When the (10-10) surface of WN (P63mc) (5.1 Å film) is calculated with DFT-PBE (remark: doubtful), the density of states within about 0.4 eV of the Fermi energy is 0.814 states/eV per atom.

We ran r²SCAN+rVV10 on Co substituting for Ni in NiIrGe (P4/nmm) (25% Co) (remark: doubtful: the average over energy may be far from the value at the Fermi level itself, and can even change the other way) and found that its density of states within about 0.4 eV of the Fermi energy is 0.613 states/eV per atom.

We ran DFT-r2SCAN on a nanosheet of C2As2Te and found that its density of states within about 0.4 eV of the Fermi energy is 0.218 states/eV per atom.

When Ba2NbTiO6 (#123) is calculated with rSCAN, the density of states within about 0.4 eV of the Fermi energy is 0.204 states/eV per atom.